[HSE06] Cs1 F4 Mn1 (space group #85), neutral Mn monovacancy, 24-atom host supercell, chemical potentials taken from the elemental phases (remark: doubtful: the cell, or its vacuum, may be too small for this result): formation energy = 9.92 eV
[HSE06] Ga1 Sr4 Zn3 (space group #25), neutral Sr monovacancy (next to 2 Ga and 5 Zn), 32-atom host supercell, chemical potentials taken from the elemental phases (remark: doubtful: it includes the strain energy of another functional's geometry): formation energy = 1.69 eV
[r²SCAN] Ba2 O6 Ru1 Ti1 (space group #225), neutral Ru monovacancy, 40-atom host supercell, chemical potentials taken from the elemental phases: formation energy = 5.38 eV
[MS0] Zn2SSe (space group Pm), neutral S-on-Se antisite (site 3 of 3), 24-atom cell, from the pure elements (remark: doubtful: it includes the strain energy of another functional's geometry): formation energy = -0.26 eV
[PET-OMat-S (machine-learned potential)] Ge1 O8 Ti1 Zr2 (space group #35), neutral Zr monovacancy (site 2 of 2), 24-atom host supercell, chemical potentials taken from the elemental phases: formation energy = 15.15 eV
[GGA-PBEsol] Ag1 Ba1 O2 (space group #123), neutral Ag monovacancy, 32-atom host supercell, chemical potentials taken from the elemental phases: formation energy = 0.83 eV
[HSE06] Ca1 Ni1 Sr1 Zn1 (space group #160), neutral antisite Ca on the Zn sublattice, 28-atom host supercell, chemical potentials taken from the elemental phases (remark: doubtful: it includes the strain energy of another functional's geometry): formation energy = 1.65 eV
[r²SCAN] As2 Ga4 N1 P1 (space group #38), neutral As monovacancy, 32-atom host supercell, chemical potentials taken from the elemental phases: formation energy = 2.23 eV